Computed values

Within HSE06 hybrid DFT, Hg substituting for Si in β-Si₃N₄ in P6₃/m, hexagonal (charge -1, spin 1/2, about Cs symmetry, nucleus: Si with 4 N at 1.69 to 1.73 Å, 1.69 Å from the atom with the most spin) (remark: the isotropic part lacks core polarization) is found to have a ²⁹Si A-tensor principal component of least magnitude of 6.84 MHz, an intermediate-magnitude principal value of the ²⁹Si hyperfine tensor of 13.5 MHz and a silicon-29 hyperfine interaction along the principal axis of strongest coupling of 13.7 MHz.
Ga on Si's site next to S on C's site in 4H-SiC in P63mc (4H polytype, charge 0, spin 1/2, on the hexagonal site of C and the hexagonal site of Si, about C1 symmetry, nucleus: Si with 4 C at 1.87 to 1.89 Å, 3.1 Å from the atom with the most spin) was studied in HSE06 hybrid DFT (remark: may not be the lowest state of this charge; the cell is far too small for this state; sensitive to the k-mesh; rough, as it's sensitive to the k-mesh; the isotropic part lacks core polarization), where its ²⁹Si A-tensor principal component of least magnitude equals -33.1 MHz, its intermediate-magnitude principal value of the ²⁹Si hyperfine tensor equals -33.2 MHz and its silicon-29 hyperfine interaction along the principal axis of strongest coupling equals -36.7 MHz.
B on Si's site next to F on O's site in Si2N2O in Cmc21 (charge -1, spin 1/2, about C1 symmetry, nucleus: Si with 1 O at 1.63 Å and 3 N at 1.69 to 1.75 Å, 3.26 Å from the atom with the most spin) was studied in HSE06 hybrid DFT (remark: this charge is never the stable one; the isotropic part lacks core polarization), where its ²⁹Si A-tensor principal component of least magnitude equals -54.4 MHz, its intermediate-magnitude principal value of the ²⁹Si hyperfine tensor equals -54.6 MHz and its silicon-29 hyperfine interaction along the principal axis of strongest coupling equals -66.0 MHz.
The Ni–B complex (Niᵢ–B_Si) in Si (charge 0, spin 1/2, about Cs symmetry, nucleus: Si with 4 Si at 2.36 to 2.38 Å, 2.93 Å from the atom with the most spin, mean of 2 alike) was studied in HSE06 hybrid DFT (remark: the isotropic part lacks core polarization), where its ²⁹Si A-tensor principal component of least magnitude equals -3.89 MHz, its intermediate-magnitude principal value of the ²⁹Si hyperfine tensor equals -4.73 MHz and its silicon-29 hyperfine interaction along the principal axis of strongest coupling equals -8.56 MHz.
The Y–Ti complex (Y_Hf–Ti_Hf) in hafnon (HfSiO₄) (charge 0, spin 1/2, about C1 symmetry, nucleus: Si with 4 O at 1.58 to 1.67 Å, 1.67 Å from the atom with the most spin) was studied in HSE06 hybrid DFT (remark: the isotropic part lacks core polarization), where its ²⁹Si A-tensor principal component of least magnitude equals 17.1 MHz, its intermediate-magnitude principal value of the ²⁹Si hyperfine tensor equals 19.3 MHz and its silicon-29 hyperfine interaction along the principal axis of strongest coupling equals 19.5 MHz.
A H interstitial defect in zircon (ZrSiO₄) (charge 0, spin 1/2, about C1 symmetry, nucleus: Si with 4 O at 1.60 to 1.69 Å, 3.87 Å from the atom with the most spin) was studied in HSE06 hybrid DFT (remark: this charge is never the stable one; the isotropic part lacks core polarization), where its ²⁹Si A-tensor principal component of least magnitude equals -6.19 MHz, its intermediate-magnitude principal value of the ²⁹Si hyperfine tensor equals -6.28 MHz and its silicon-29 hyperfine interaction along the principal axis of strongest coupling equals -7.75 MHz.
The S–N complex (S_O–N_O) in alpha-quartz SiO₂ (charge 0, spin 1/2, about C1 symmetry, nucleus: Si with 3 O at 1.61 to 1.62 Å and 1 N at 1.69 Å, 1.69 Å from the atom with the most spin) was studied in HSE06 hybrid DFT (remark: the isotropic part lacks core polarization), where its ²⁹Si A-tensor principal component of least magnitude equals 33.9 MHz, its intermediate-magnitude principal value of the ²⁹Si hyperfine tensor equals 35.7 MHz and its silicon-29 hyperfine interaction along the principal axis of strongest coupling equals 37.0 MHz.
Within HSE06 hybrid DFT, the Zn–Si complex (Zn_Ga–Si_As) in GaAs (charge -1, spin 1/2, about C3v symmetry, nucleus: Si with 3 Ga at 2.38 Å and 1 Zn at 2.55 Å, part of the defect and with the most spin) (remark: the isotropic part lacks core polarization) is found to have a ²⁹Si A-tensor principal component of least magnitude of 7.23 MHz, an intermediate-magnitude principal value of the ²⁹Si hyperfine tensor of 7.23 MHz and a silicon-29 hyperfine interaction along the principal axis of strongest coupling of -136 MHz.
The H–Si complex (Hᵢ–Si_Y) in bixbyite Y₂O₃ (charge +1, spin 1/2, on the Y site with 6 O at a mean 2.28 Å, about C1 symmetry, nucleus: Si with 3 O at 1.66 to 1.67 Å, part of the defect and with the most spin) was studied in HSE06 hybrid DFT (remark: this charge is never the stable one; the isotropic part lacks core polarization), where its ²⁹Si A-tensor principal component of least magnitude equals -814 MHz, its intermediate-magnitude principal value of the ²⁹Si hyperfine tensor equals -815 MHz and its silicon-29 hyperfine interaction along the principal axis of strongest coupling equals -962 MHz.
Within HSE06 hybrid DFT, the vacancy–Si complex (V_O–Si_La) in hexagonal La₂O₃ (charge 0, spin 1/2, on the O site with 4 La at a mean 2.39 Å, about Cs symmetry, nucleus: Si with 3 O at 1.71 to 1.74 Å, part of the defect, 3.96 Å from the atom with the most spin) (remark: this charge is never the stable one; the isotropic part lacks core polarization) is found to have a ²⁹Si A-tensor principal component of least magnitude of -46.1 MHz, an intermediate-magnitude principal value of the ²⁹Si hyperfine tensor of -47.4 MHz and a silicon-29 hyperfine interaction along the principal axis of strongest coupling of -53.5 MHz.